* LuTaN2O (space group Pmc21): AM05 formation energy -2.07 eV per atom
* Fe4GaZn (space group No. 2): GGA-PBEsol D(E) averaged from about 0.4 eV below to about 0.4 eV above E_F 0.517 states/eV per atom, spin polarization near the Fermi level 4.96 %, largest normal-mode wavenumber at the simulation cell's Brillouin-zone center 300.3 cm⁻¹, max. atomic spin moment m_s 2.265 Bohr magnetons
* TiTa2Nb3 (space group P4/mmm), +1.5% uniaxial strain along [110]: optB86b-vdW D(E) averaged from about 0.2 eV below to about 0.2 eV above E_F 1.692 states/eV per atom
* MoNb (space group No. 227): TM (remark: doubtful) D(E) averaged from about 0.2 eV below to about 0.2 eV above E_F 0.697 states/eV per atom, average v_F 6.874 10⁵ m/s
* HfZrGe (space group No. 129): MACE-MPA-0 (machine-learned potential) formation energy -0.64 eV per atom
* LuSe2 (space group No. 12): r²SCAN theoretical bandgap 1.75 eV
* A15 Ta3Au (space group No. 223), under biaxial strain of +1% in the (001) plane, other dimensions fixed: r²SCAN mean nearest-neighbor separation 2.694 Å, shortest center-to-vertex distance in the Au coordination polyhedron 2.920 Å, largest Au–ligand distance in the first coordination shell 2.941 Å
* Si7Ge9 (space group No. 156), +0.8% uniaxial strain parallel to [0001]: Tersoff (force field) min. optical phonon freq. at Γ (imag. as negative) 44.13 cm⁻¹
* BaGaH5 (space group P21): G0W0+BSE refractive index at 589 nm including excitonic effects 2.064
* AgFeI4 (space group I-4): MACE-MPA-0 (machine-learned potential) (remark: not the ground state) G_Hill 3.61 GPa, Hill Young's modulus E_H 8.94 GPa, elastic stiffness constant C11 9.51 GPa, elastic stiffness constant C12 2.68 GPa, elastic stiffness constant C13 4.40 GPa, elastic stiffness constant C33 9.50 GPa
* CaCu2GaSi (space group I4mm): GGA-PBEsol K_0 89 GPa
* Al6P3AsSb2 (space group No. 156): LC-ωPBE theoretical min. direct gap 5.381 eV